First-principles data

MS-B86bl predicts that CoPrSi (#129) (remark: 4f moments left out) has a DOS near EF (about ±0.2 eV) of 0.448 states/eV per atom, a spin polarization near the Fermi level of 58.91 % and a largest atomic spin magnetic moment of 0.390 μ_B.
r2SCAN predicts that InNb₂ (#139) has a DOS near EF (about ±0.2 eV) of 0.742 states/eV per atom and a Fermi-surface average of vF of 3.738 10⁵ m/s.
HISS+SOC gives Au₅Ta (#12) (at 6 GPa) a DOS near EF (about ±0.2 eV) of 0.291 states/eV per atom.
LDA gives Br₃IO₂Ru₂ (#1) (on the lattice of Nb2O2IBr3) a DOS near EF (about ±0.2 eV) of 0.481 states/eV per atom.